Simulation summary

r²SCAN with semicore states run on non-crystalline In–Ga–Zn oxide with [In]:[Ga]:[Zn] = 1:3:2, O atom (bonded to 2 Ga and 1 Zn at 1.87 to 1.98 Å), defect-free, quenched sample 3 (remark: such values missed their lab check; a learned potential made the glass) finished: quadrupole coupling C_Q of ¹⁷O = 6.24 MHz
r²SCAN+rVV10 run on t-phase HfO2 (space group P42/nmc) with 6.25 cation% Si, clamped to the polar phase's (111) plane at +3% biaxial strain, in its own lowest orientation, one quasi-random Hf30Si2O64 cell (remark: this method missed its lab check; the tetragonal cell is distorted, and is tetragonal only on average) finished: energy relative to the monoclinic film = -15.9 meV per formula unit
optB88-vdW//rev-vdW-DF2 run on the reaction Ta(NH2)Br* → Ta(HBr)(NH)* on N-terminated ε-TaN(10-11) (remark: this method puts whole depositions too far uphill) finished: reaction energy (each species adsorbed separately) = 2.10 eV
rev-vdW-DF2 run on Cl/CoSi2(111) (adatom, Si-terminated surface, preadsorbed SiCl at 5.4 nm⁻²), 1.12 nm² cell finished: net Bader charge on the adsorbate = -0.64 e, work function change on adsorption = -0.04 eV, highest harmonic wavenumber of the adsorbate = 255 cm-1
RPBE + transition-state theory with r²SCAN vibrations run on Al3Y [P63/mmc], Y on Al's site paired with one Al vacancy (remark: the same calculation in r2SCAN missed its lab check on diffusion in compounds) finished: log10 of the defect's own diffusion coefficient in cm²/s at 300 °C (in the basal plane) = -20.4
r²SCAN+rVV10 run on SiH4 adsorbed on bare Ru(0001), coverage 0.99 per nm², reacted: split into SiH (on Ru) and 3 × H (on Ru), 3 Si-H bonds opened (remark: this method missed its lab check) finished: reactive adsorption energy from the gas (negative if exothermic) = -3.78 eV
HSE06 + Boltzmann transport with a constant mean free path run on LaPd2Ga2 [P4/nmm], r2SCAN structure (remark: the same calculation in r2SCAN missed its lab check; a lower, magnetic state may exist; the mean Hall coefficient's sign depends on the scattering that is assumed; so anisotropic that a polycrystal's value can lie far from the mean) finished: ordinary weak-field Hall coefficient at 295 K (negative if electron-like) (field along a) = -0.501 ×10⁻¹⁰ m³/C, ordinary weak-field Hall coefficient at 295 K (negative if electron-like) (field along c) = 0.668 ×10⁻¹⁰ m³/C, ordinary weak-field Hall coefficient at 295 K (negative if electron-like) (averaged over directions) = -0.112 ×10⁻¹⁰ m³/C
r²SCAN with HSE06 band edges run on rhombohedral BaTiO3 [R3m], As on O's site, in the growth that favours it most, with chemical potentials relative to the elements of -0.18 eV for As and -4.18 eV for O (remark: not checked against measurements) finished: formation energy with Fermi level in mid gap = 2.77 eV
ωB97M-V without VV10//ωB97X-D3(BJ) run on gaseous HfO2, name: hafnium dioxide finished: dipole moment = 8.39 D
B3LYP-D4/C-PCM run on the aqueous cleavage of the Si-N bond of Si(NHSiH3)2(NH2)-NH2 (a cluster model of silicon nitride) by water (helped by H3PO4), 3 further explicit waters, etchant at 1 mol/L, associative path (remark: this method missed its lab check; ωB97M-V's Si-N barriers are far below those from measured etch rates) finished: Gibbs energy rise at 25 °C (between the two points that set ωB97M-V's barrier) = 61.5 kJ/mol
HSE06 on r²SCAN geometries run on a-InGaZnO4 cooled at a rate of 270 × 10¹² K/s, O atom (bonded to 2 In and 1 Ga; 3.80 Å from the defect) at an O vacancy (charge 0; the missing O was bonded to 2 In and 1 Ga; nearest metals Ga at 1.7 Å, In at 2.0 Å, In at 2.5 Å, Zn at 2.9 Å and In at 3.0 Å) (remark: such values missed their lab check; a learned potential made the glass) finished: quadrupole coupling C_Q of ¹⁷O = 3.23 MHz
r2SCAN meta-GGA run on a-GaZnO (Ga:Zn = 5:1), O atom (bonded to 3 Ga; 3.00 Å from the defect) at an O vacancy holding one H (charge +1; as H on metal; the missing O was bonded to 3 Ga; nearest metals Ga at 2.0 Å, Ga at 2.4 Å, Ga at 2.5 Å, Ga at 3.1 Å and Zn at 3.5 Å) (remark: not checked against measurements; a learned potential made the glass; without the cell's charged background, about 0.2 eV higher per unit of positive charge; with the core hole its sign may differ) finished: initial-state O 1s binding-energy shift (relative to its element's mean in the defect-free film) = 0.05 eV, initial-state O 1s binding-energy shift (relative to the same atom without the defect) = 0.08 eV
r²SCAN+rVV10 run on wurtzite AlN co-doped with Mg (8.33% of cation sites) and Si (8.33% of cation sites), (0001) film at -3% biaxial strain, one quasi-random Al40Mg4Si4N48 cell, single domain (remark: not checked against measurements) finished: elastic constant C11 = 450 GPa, elastic constant C12 = 183 GPa, elastic constant C13 = 111 GPa, elastic constant C33 = 449 GPa, elastic constant C44 = 104 GPa
optB88-vdW//rev-vdW-DF2 run on CH3CC on the Al-terminated (110) surface of Al3Ti (remark: the same calculation in rev-vdW-DF2 missed its lab check) finished: formation energy (against CH4(g) and H2(g)) = 3.41 eV
LAK on r²SCAN geometries run on Ge-substituted In2O3 (Ia-3, 3.12% of In atoms replaced, dopant density 9.5×10²⁰ cm⁻³), periodic array of neutral dopants, site beside 6 O, at the undoped r2SCAN lattice, site symmetry -3, no spin-orbit coupling (remark: not checked against measurements; another form is close in energy, and other methods may prefer it) finished: Fermi level above the conduction band edge (undoped host with as many electrons in rigid bands) = 1.172 eV, density of states at the Fermi level (undoped host with as many electrons in rigid bands) = 1.6e+21 per eV per cm³
HSE06 hybrid DFT run on diamond cubic Si, substitutional copper impurity, charge +1, spin 1, about C3v symmetry, nucleus: Cu with 4 Si at 2.35 to 2.42 Å, part of the defect and with the most spin (remark: not checked against measurements; the ground state is unsure; rough, as it's sensitive to the k-mesh) finished: quadrupole coupling eQVzz/h of ⁶³Cu = -31.6 MHz, field-gradient asymmetry η = 0.00